AlZn2Ti5 [I4/mmm] | DFT-PBEsol | density of states N(E) averaged over approximately EF ± 0.2 eV: 1.035 states/eV per atom | GH: 58.23 GPa | VRH Young's modulus: 150.4 GPa | c11: 174.6 GPa | c12: 83.45 GPa | c13: 101.1 GPa
Hf3TiN2 [Amm2] | HSEsol | calculated bandgap: 0.00 eV
Cd2SnSe3S [Cm], +2.4% uniaxial strain along [001] | DFT-r2SCAN | me*: 0.19 mₑ
BiInTlH [P3m1] | DFT-HSE06 | calculated direct band gap: 1.088 eV
Cu5Mg [P-62m] | SCAN (remark: doubtful: it includes the strain energy of another functional's geometry) | heat of formation: -0.04 eV/atom
Ni7CoSi2Ge2 [Pm], under 5 GPa | TM | density of states N(E) averaged over approximately EF ± 0.4 eV: 0.456 states/eV per atom
scandium niobate (ScNbO4) [I41/amd] | SCAN | harmonic mean of the directional hole effective masses: 1.372 mₑ
Cu3Ni [P63/mmc] | MS-PBEl | mean atomic volume: 11.1 Å3/atom
RhNiCo2W2 [C2] | DFT (LDA) | density of states N(E) averaged over approximately EF ± 0.2 eV: 1.063 states/eV per atom
Ru3Ti3Si2Ge [P-6] | DFT (LDA) | heat of formation: -0.82 eV/atom
V2MgO4 [I41/amd], under 10 GPa | N12 | net magnetic moment μ: 0.00 μB per atom
tantalum(V) nitride (Ta3N5) [Cmcm], +4.5% [001]/[010] shear strain | DFT-r2SCAN | ⟨dNN⟩: 1.992 Å | shortest Ta–X distance (X in the first shell): 1.947 Å | d_max from Ta to its first coordination shell: 2.294 Å
dicobalt phosphide (Co2P) [Fm-3m] | SevenNet-l3i5 (machine-learned potential) | Debye temperature from elastic constants: 457.3 K
ZnRu2Nb [Fm-3m] | DFT-PBEsol | mean atomic volume: 14.3 Å3/atom
HfTeHI [R3m], +2.25% [1-100]/[0001] shear strain | HSE06+D3 | calculated bandgap: 2.03 eV
Cu2PdSi [I-4m2] | DFT-r2SCAN (remark: doubtful) | ⟨vF⟩: 7.850 10⁵ m/s
Ag7Ge [Fm-3m] | DFT-HSE06 | calculated bandgap: 0.00 eV
AuPd2Sr4 [R-3m], ordered, space group R-3m, 100% unlike pairs | DFT-r2SCAN | a-axis lattice constant: 5.302 Å | c: 26.09 Å | D_calc: 5.963 g/cm³ | ⟨dNN⟩: 3.248 Å
Mg2CuAs2O8 [P-1] | DFT-PBEsol (remark: doubtful) | harmonic mean of the directional hole effective masses: 3.559 mₑ
Ta2AlLaO8 [I-4] | DFT-HSE06 | calculated direct band gap: 4.793 eV
CH4N2Se [P-421m], biaxial ε∥ = +3%, (001) plane | rVV10 (remark: doubtful) | me*: 1.75 mₑ
Ga2Ir2Fe2VZr [P-4m2] | MACE-MPA-0 (machine-learned potential) | mean atomic volume: 14.3 Å3/atom
Hg2Ag3CuSi2S8 [P1], under 1 GPa | AM05 | me*: 0.19 mₑ
Al4Ni3Co [Pmmm], biaxial ε∥ = -1%, (100) plane | MEAM (force field) | mean atomic volume: 11.8 Å3/atom